Compound & Space group & Method & Result \\
\hline
RbH2PO2 & Pnma & r2SCAN shifted to the HSE06 gap & refractive index extrapolated to infinite wavelength 1.53; high-frequency dielectric constant 2.35; n(589 nm) 1.55; long-wavelength refractive-index anisotropy 0.043; birefringence value (Δn) at λ = 589 nm 0.044; Abbe number V$_d$ 60 \\
ScHfCo$_4$ & F$\bar{4}$3m, no. 216 & r2SCAN & absorption cross section per unit volume of a small sphere in water from 400 to 700 nm 12 μm²/μm³; absorption cross section per unit volume of a small sphere in water from 700 to 1350 nm 3.6 μm²/μm³ \\
La2Rh2AsPO2 & P4mm & r2SCAN & avg. Im ε$_{inter}$ for λ from 800 to 2500 nm 5.8 \\
Yb$_3$Ni$_6$Si$_2$ & Im$\bar{3}$m, no. 229 & r2SCAN & occupation n_5d per Yb atom 2.2; barycentre of the filled part of the Yb 5d band referenced to the Fermi energy -3.07 eV; occupation n_4f per Yb atom 13.6; barycentre of the filled part of the Yb 4f band referenced to the Fermi energy -0.75 eV; occupation n_3d per Ni atom 8.9; barycentre of the filled part of the Ni 3d band referenced to the Fermi energy -2.01 eV \\
Sr$_4$Pd$_3$P & Pmm2, no. 25 & r2SCAN & wavelength of the dip in reflectivity 510 nm; reflectivity at the bottom of the spectral dip 36 % \\
Rb$_2$Zn$_3$S$_4$ & Ibam, no. 72 & r2SCAN & elastic tensor component C$_{11}$ 59.2 GPa; elastic tensor component C$_{12}$ 26.9 GPa; elastic tensor component C$_{13}$ 16.6 GPa; elastic tensor component C$_{22}$ 56.5 GPa; elastic tensor component C$_{23}$ 21.0 GPa; elastic tensor component C$_{33}$ 51.2 GPa \\
HgGeS & P3m1, no. 156 & r2SCAN+rVV10 & minimum germanium–sulfur bond distance d$_{min}$ 2.40 Å; closest Hg–Hg contact distance 3.44 Å \\
Fe$_3$Rh$_2$Pd & P4/mmm, no. 123 & r2SCAN & magnetisation μ$_{0M}$ 1.76 T; spin polarisation P(E$_F$) -69 % \\